Calculated properties

crystal  space group  case  method  WF [eV]
magnesium platinum silver oxide Mg2PtAg3O6  No. 12  (1 0 0)-oriented surface, film thickness 7.6 Å  r²SCAN  5.65